First-principles data

## Ca2In2O5 [Ima2]
GGA-PBE results
mean atomic volume: 14.7 Å³/atom

## Ba2Ta2O7 [Imma], +2.25% biaxial strain in the (010) plane, other dimensions held
r²SCAN results
E$_{strained}$ − E$_{unstrained}$: 15.14 meV atom⁻¹
mean biaxial stress (tension positive): 7.246 GPa